1. ordered In0.5Al0.5As0.25Sb0.75 [R3m, rhombohedral]: r2SCAN meta-GGA a 4.422 Å, unit-cell edge length c 43.26 Å, theoretical density 4.922 g/cm^3, average nearest-neighbor distance 2.636 Å
2. trigonal silver fulminate (AgNCO) [R-3]: r2SCAN meta-GGA (remark: doubtful: two programs disagree under PBEsol) a 15.57 Å, longest N–X distance (X = first-shell neighbor) 1.230 Å; vs lab value: a = 15.427, c = 5.726 Å (trigonal, single crystal, X-ray diffraction)
3. AuHf4Ir [P4/mmm, tetragonal], [001] axis strained uniaxially by +3%: r2SCAN meta-GGA a 3.208 Å, unit-cell edge length c 11.47 Å, theoretical density 15.52 g/cm^3, average nearest-neighbor distance 2.910 Å, minimum first-shell distance around Au 2.981 Å, longest Au–X distance (X = first-shell neighbor) 3.208 Å
4. Ti2AgAl3 [Cmmm], -0.75% biaxial strain in the (010) plane: r2SCAN meta-GGA a 3.924 Å, lattice parameter b 12.48 Å, unit-cell edge length c 3.892 Å, theoretical density 4.957 g/cm^3, average nearest-neighbor distance 2.764 Å, minimum first-shell distance around Ag 2.763 Å